Calculated properties

PdLaGe(001) surface (space group No. 129) by r²SCAN -> work function 2.12 eV
AuIrLa2(211) surface (space group No. 225) by r2SCAN+rVV10 -> work function 2.95 eV
ThLa2Si2(110) surface (space group No. 127) by r2SCAN+rVV10 -> work function 2.81 eV
SnPtAc(110) surface (space group No. 109) by r2SCAN+rVV10 -> work function 3.67 eV